When an In dopant on a Si site (InSi) in wurtzite carborundum (1 in 18) is calculated with DFT (LDA), the calculated widest gap near the Fermi level is 2.100 eV and the calculated gap between filled and empty levels is 0.000 eV. As measured, undoped SiC (2H, P63mc) has a band gap of 3.3 eV. We ran DFT (PBEsol) on monoclinic Bi8O8TeSe3 (C2/m, #12) and found that its calculated band gap is 0.22 eV. We ran rev-vdW-DF2 on a neutral W-site vacancy (VW) in hexagonal ordered W0.5Mo0.5Se2 (P-6m2, #187) (24-atom cell, from the pure elements) and found that its formation energy is 4.60 eV. When orthorhombic CoAgCu3 (Imm2, #44) is calculated with revPBE (remark: doubtful: it includes the strain energy of another functional's geometry), the formation energy is 0.27 eV per atom.